DFT results

r2SCAN on r2SCAN+rVV10 geometries predicts that the reaction Si-O + NH3 → Si-NH2 + H-O of one molecule with one Si-O bond in amorphous-phase TiSi2O6 (attack at the Si of one SiO4 unit, 1.63 Å bond taken as typical, leaving O shared by 2 Si with a bridging angle of 126°) (remark: barely checked against measurements; a learned potential made the glass; other bonds change too; probably about 0.2 eV too low, to judge by coupled cluster on molecules; the search is unsure in glasses with a metal; counted from a lower form of the glass) has a transition-state energy relative to the gas-phase molecule and pristine glass of 1.96 eV.

PBE0-D3(BJ) on r2SCAN+rVV10 geometries predicts that the reaction Si-O + H2 → Si-H + H-O of one molecule with one Si-O bond in amorphous Si44O66 cell representing SiOₓ at x = 1.5 (attack at the Si of one SiO4 unit, 1.6 Å bond taken as typical, leaving O shared by 2 Si with a bridging angle of 156°) (remark: barely checked against measurements; the glass is a bond-switching model; probably about 0.2 eV too low, to judge by coupled cluster on molecules; the attacked bond doesn't fully break; a higher saddle may lie on the way) has a transition-state energy relative to the gas-phase molecule and pristine glass of 2.51 eV and an activation energy relative to the molecule's lowest-energy state next to the bond of 2.33 eV.

r2SCAN on r2SCAN+rVV10 geometries gives the reaction Si-C + HCl → Si-Cl + H-C of one molecule with one Si-C bond in amorphous Si46N32C26H28 (SiCN:H, [H] = 21 at.%) (at one 1.96 Å bond picked for a low transition state and as typical, with the attacked Si bonded to 2 N and 2 C, and the leaving C to 1 H and 3 Si at angles of 106°, 114° and 120° to the bond) (remark: barely checked against measurements; the glass is a bond-switching model; this glass's gap and easiest reactions may be those of defects; probably about 0.2 eV too low, to judge by coupled cluster on molecules) a transition-state energy relative to the gas-phase molecule and pristine glass of 0.75 eV and an activation energy relative to the molecule's lowest-energy state next to the bond of 1.02 eV.

r2SCAN on r2SCAN+rVV10 geometries gives the reaction Ga-O + NH3 → Ga-NH2 + H-O of one molecule with one Ga-O bond in amorphous-phase InGaZnO4 (single typical site, bond length 1.84 Å, target Ga coordination: 4 O, leaving O coordination: 2 Ga and 1 Zn, angles to the bond at O: 111°, 113°) (remark: barely checked against measurements; a learned potential made the glass; other bonds change too; probably about 0.2 eV too low, to judge by coupled cluster on molecules; the search is unsure in glasses with a metal; the attacked bond doesn't fully break) a transition-state energy relative to the gas-phase molecule and pristine glass of 2.90 eV.

PBE0-D3(BJ) on r2SCAN+rVV10 geometries predicts that the reaction Zr-O + H2S → Zr-SH + H-O of one molecule with one Zr-O bond in amorphous ZrO2 (at one 1.96 Å bond picked for a low product, with the attacked Zr bonded to 6 O, and the leaving O to 2 Zr at an angle of 146° to the bond) (remark: barely checked against measurements; a learned potential made the glass; other bonds change too; probably about 0.2 eV too low, to judge by coupled cluster on molecules; the search is unsure in glasses with a metal) has a transition-state energy relative to the gas-phase molecule and pristine glass of 1.26 eV and an activation energy relative to the molecule's lowest-energy state next to the bond of 0.62 eV.

rev-vdW-DF2//r2SCAN+rVV10 predicts that the ligand transfer F* + Ga(CH3)3 → CH3* + GaF(CH3)2, which hands CH3 to a top Sn atom (originally bonded to 6 F) on (001) facet of SnF4 (1.65 nm^2 surface supercell) (remark: r2SCAN+rVV10 missed its lab check on barriers) has a transition state energy with respect to the separated reactants of 0.08 eV and an activation energy of the reverse reaction, measured from the adsorbed products of 2.35 eV.

rev-vdW-DF2 on r2SCAN+rVV10 geometries predicts that the reaction S-S + H2O → S-OH + H-S of one molecule with one S-S bond in amorphous-phase GeS2 (at one 2.05 Å bond picked for a low product, with the attacked S bonded to 2 S, and the leaving S to 1 S and 1 Ge at an angle of 98° to the bond) (remark: barely checked against measurements; a learned potential made the glass; probably about 0.2 eV too low, to judge by coupled cluster on molecules) has a transition-state energy relative to the gas-phase molecule and pristine glass of 1.75 eV and an activation energy relative to the molecule's lowest-energy state next to the bond of 2.18 eV.

rev-vdW-DF2 on r2SCAN+rVV10 geometries gives the reaction Hf-O + NH3 → Hf-NH2 + H-O of one molecule with one Hf-O bond in amorphous-phase La2Hf2O7 (lowest value found among bonds of this type) (remark: barely checked against measurements; a learned potential made the glass; probably about 0.2 eV too low, to judge by coupled cluster on molecules; the search is unsure in glasses with a metal; the attacked bond doesn't fully break; a higher saddle may lie on the way) a transition-state energy relative to the gas-phase molecule and pristine glass of 0.87 eV.